HfCl4 adsorbed on TiN(111), with a full layer of O in the places of the next N, coverage 1.08 per nm², reacted: split into HfCl3 (on O) and Cl (on Ti), 1 Hf-Cl bond opened by r2SCAN+rVV10 (remark: not checked against measurements; an idealized termination; other products may be lower) -> reactive adsorption energy from the gas (negative if exothermic) -1.64 eV
Hf(MeCp)2Me(OMe) adsorbed on bare α-MoO3(010), coverage 0.77 per nm², reacted: split into HfC13H17O (on O) and CH3 (on O), 1 Hf-C bond opened by RPBE-D3//r2SCAN+rVV10 (remark: not checked against measurements; electrons probably enter the slab's conduction band, so it's sensitive to the cell and method; other products may be lower) -> reactive adsorption energy from the gas (negative if exothermic) -1.56 eV
WF₆ adsorbed on amine-functionalized monoclinic HfO₂(001) with bridging NH₂ and bridging OH at 3.8 and 3.8 per nm², respectively, coverage 0.95 per nm², reacted: split into WNH2F5 (with NH2 from the surface, on Hf and O) and F (on Hf), 1 W-F bond opened by RPBE-D3//r2SCAN+rVV10 (remark: not checked against measurements; the surface is metastable, as it has a lower form; other products may be lower) -> reactive adsorption energy from the gas (negative if exothermic) -1.11 eV
WOCl₄ adsorbed on the clean α-Al₂O₃(0001) surface, coverage 0.73 per nm², reacted: split into WOCl2 (on Al and O) and 2 × Cl (on Al), 2 W-Cl bonds opened by ωB97M-V//r2SCAN+rVV10 (remark: not checked against measurements; other products may be lower) -> reactive adsorption energy from the gas (negative if exothermic) -3.27 eV
Si₂H₆/Co(0001), clean surface, coverage 1.19 per nm², reacted: split into Si2H4 (on Co) and 2 × H (on Co), 2 Si-H bonds opened by vdW-DF2 (remark: the same calculation in r2SCAN+rVV10 missed its lab check; other products may be lower) -> reactive adsorption energy from the gas (negative if exothermic) -1.36 eV
H₂S adsorbate on a hydroxylated In₂O₃(111) surface (bixbyite structure) with a bridging OH coverage of 3.4 per nm², coverage 0.56 per nm², reacted: split into SH (on In) and H (on O), 1 S-H bond opened by HSE06-D3//r2SCAN+rVV10 (remark: not checked against measurements; other products may be lower) -> reactive adsorption energy from the gas (negative if exothermic) -1.63 eV
NF3 adsorbed on bare C54-TiSi2(001), coverage 0.64 per nm², reacted: split into N (on Si and Ti), F (on Si) and 2 × F (on Ti), 3 F-N bonds opened by r2SCAN+rVV10 (remark: not checked against measurements; the thin slab distorts; the surface is metastable, as it has a lower form; other products may be lower) -> reactive adsorption energy from the gas (negative if exothermic) -13.49 eV
SiBr₄/Rh(111), clean surface, coverage 1.01 per nm², reacted: split into SiBr (on Rh) and 3 × Br (on Rh), 3 Br-Si bonds opened by r2SCAN+rVV10 (remark: this method missed its lab check; other products may be lower) -> reactive adsorption energy from the gas (negative if exothermic) -5.34 eV
SiHMe3 adsorbed on Ru(0001), with a quarter layer of O in hcp hollows (2×2), coverage 0.99 per nm², reacted: split into SiC3H9 (on O) and H (on Ru), 1 Si-H bond opened by rev-vdW-DF2 (remark: not checked against measurements; other products may be lower) -> reactive adsorption energy from the gas (negative if exothermic) -1.80 eV
HF adsorbed on bare Si(111), with adatoms and rest atoms (2×2), coverage 0.65 per nm², reacted: split into F (on Si) and H (on Si), 1 F-H bond opened by rev-vdW-DF2//r2SCAN+rVV10 (remark: the same calculation in r2SCAN+rVV10 missed its lab check; other products may be lower) -> reactive adsorption energy from the gas (negative if exothermic) -2.47 eV
Sn(NMe2)4 adsorbed on amorphous InGaZnO4 with 6.9 OH per nm², coverage 0.86 per nm², reacted: SnC8H25N4 (with H from the surface, on Ga and O) by RPBE-D3//r2SCAN+rVV10 (remark: not checked against measurements; one small patch, and a learned potential made the glass; the surface is metastable, as it has a lower form; other products may be lower) -> reactive adsorption energy from the gas (negative if exothermic) -2.30 eV
NF₃ adsorbed on Si-CH₃-terminated a-SiO₂ (4.1 Si-CH₃ nm⁻²), coverage 0.69 per nm², reacted: split into CH3NF2 (with CH3 from the surface, unbound) and F (on Si), 1 F-N bond opened by RPBE-D3//r2SCAN+rVV10 (remark: not checked against measurements; one small patch, and a learned potential made the glass; other products may be lower) -> reactive adsorption energy from the gas (negative if exothermic) -3.11 eV
H₂S adsorption on clean Ia-3 Y₂O₃(111), coverage 0.52 per nm², reacted: split into SH (on Y) and H (on O), 1 S-H bond opened by rev-vdW-DF2//r2SCAN+rVV10 (remark: not checked against measurements; other products may be lower) -> reactive adsorption energy from the gas (negative if exothermic) -2.43 eV
CF₃COOH on (2×1) Si₀.₅Ge₀.₅(100) with the dimer dangling bonds saturated by hydrogen, one H per dimer atom, coverage 0.82 per nm², reacted: C2H2O2F3 (with H from the surface, on Si) by r2SCAN+rVV10 (remark: not checked against measurements; one random arrangement of the alloy; other products may be lower) -> reactive adsorption energy from the gas (negative if exothermic) -1.54 eV
SiMe3(NEt2) adsorbed on bare RuO2(110), coverage 0.85 per nm², reacted: split into SiC6H16N (on O) and CH3 (on Ru), 1 Si-C bond opened by rev-vdW-DF2 (remark: the same calculation in r2SCAN+rVV10 missed its lab check; other products may be lower) -> reactive adsorption energy from the gas (negative if exothermic) -2.67 eV
GaEt3 adsorbed on hydroxylated rutile SnO2(110), with 4.7 terminal OH and 4.7 bridging OH per nm², coverage 0.78 per nm², reacted: split into GaC4H10 (on O) and C2H5 (on O), 1 Ga-C bond opened by rev-vdW-DF2//r2SCAN+rVV10 (remark: not checked against measurements; electrons probably enter the slab's conduction band, so it's sensitive to the cell and method; depends on the slab's thickness; other products may be lower) -> reactive adsorption energy from the gas (negative if exothermic) -1.88 eV